Computed values

CsNiI3 (space group P6_3/mmc, hexagonal), (11-20) surface plane, I-terminated, with CsNiI beneath by r2SCAN+U+rVV10 => site-projected magnetic moment of the outermost Ni atoms 1.55 μB
C14H28CoN2O12 (space group P-1, triclinic), (011) surface plane, HO2-terminated, with H beneath by r2SCAN+U+rVV10 => site-projected magnetic moment of the outermost Co atoms 2.62 μB
LaCrSe3 (space group Pnma, orthorhombic), (101) surface plane, Se-terminated, with La beneath by r2SCAN => site-projected magnetic moment of the outermost Cr atoms 3.00 μB
Lu2Cr2C3 (space group C2/m, monoclinic), (001) surface plane, Lu-terminated, with C beneath by r2SCAN => site-projected magnetic moment of the outermost Cr atoms 0.41 μB
Ni2Ge3O8 (space group C2/m, monoclinic), (110) surface plane, O-terminated, with O and Ni beneath by r2SCAN+U => site-projected magnetic moment of the outermost Ni atoms 1.64 μB
YIrO4 (space group P2_1/c, monoclinic), (10-1) surface plane, terminated by half a layer of O, with half a layer of O and O beneath by r2SCAN => site-projected magnetic moment of the outermost Ir atoms 0.51 μB
Rh2VSn (space group I4/mmm), (001) surface, ending in half a plane of Rh over VSn by r2SCAN => site-projected magnetic moment of the outermost V atoms 1.14 μB
EuGa (space group C2/m, monoclinic), (100) surface plane, Eu-terminated, with Eu and 2 Ga beneath by r2SCAN => site-projected magnetic moment of the outermost Eu atoms 6.86 μB
SrCoGe2O6 (space group C2/c), (010) surface, ending in 2 O over Sr by r2SCAN+U => site-projected magnetic moment of the outermost Co atoms 2.49 μB
inverse spinel nickel(II) aluminate (space group P4_122, tetragonal), (110) surface plane, Al-terminated, with 2 O beneath by r2SCAN+U => site-projected magnetic moment of the outermost Ni atoms 1.63 μB
dinickel diphosphate (space group C2/m, monoclinic), (110) surface plane, terminated by 2 O, with Ni beneath by r2SCAN+U => site-projected magnetic moment of the outermost Ni atoms 1.69 μB
CoNi4 (space group R-3m, rhombohedral), (0001) surface plane, Ni-terminated, with Ni and Co beneath by r2SCAN => site-projected magnetic moment of the outermost Ni atoms 0.85 μB, site-projected magnetic moment of the outermost Co atoms 1.97 μB
Nb2Mn3Ni (space group P6_3/mmc, hexagonal), (0001) surface plane, terminated by half a layer of Ni, with Nb beneath by r2SCAN => site-projected magnetic moment of the outermost Ni atoms 0.78 μB
vanadium(II) oxide (space group Pmmn, orthorhombic), (121) surface plane, VO-terminated, with VO beneath by r2SCAN+U => site-projected magnetic moment of the outermost V atoms 2.08 μB
CuPtF6 (space group P-1, triclinic), (01-1) surface plane, terminated by half a layer of F, with half a layer of F and 2 F beneath by r2SCAN => site-projected magnetic moment of the outermost Cu atoms 0.73 μB
BaRhRuO6 (space group P312, trigonal), (0001) surface plane, terminated by half a layer of Ba, with 3 O beneath by r2SCAN => site-projected magnetic moment of the outermost Rh atoms 0.47 μB, site-projected magnetic moment of the outermost Ru atoms 1.02 μB
double perovskite Sr2LuIrO6, (010) surface plane, O-terminated, with O beneath by r2SCAN => site-projected magnetic moment of the outermost Ir atoms 0.89 μB
ErCoSi (space group Pnma, orthorhombic), (101) surface plane, Er-terminated, with ErSi beneath by r2SCAN (remark: 4f moments left out) => site-projected magnetic moment of the outermost Co atoms 0.37 μB
RbFeP2O7 (space group P21/c), (110) surface, ending in O over half a plane of Rb2O2 and Rb by r2SCAN+U => site-projected magnetic moment of the outermost Fe atoms 3.94 μB
Fe5Ge (space group P-3m1), (10-10) surface, ending in 2 Fe over FeGe by r2SCAN => site-projected magnetic moment of the outermost Fe atoms 2.84 μB
Al2IrO6 (space group P4_2/mnm, tetragonal), (100) surface plane, terminated by O (out of 3 O), with 2 O (out of 3 O) and Al2Ir beneath by r2SCAN => site-projected magnetic moment of the outermost Ir atoms 0.00 μB
rubidium nickel tribromide (space group P6_3/mmc, hexagonal), (21-30) surface plane, terminated by half a layer of Ni, with 2 Br beneath by r2SCAN+U+rVV10 => site-projected magnetic moment of the outermost Ni atoms 1.61 μB
La3AlVS7 (space group P6_3, hexagonal), (10-10) surface plane, S-terminated, with S and La beneath by r2SCAN => site-projected magnetic moment of the outermost V atoms 2.18 μB
dicalcium ruthenate (space group P2_1/c, monoclinic), (010) surface plane, O-terminated, with O and Ca2Ru beneath by r2SCAN => site-projected magnetic moment of the outermost Ru atoms 1.02 μB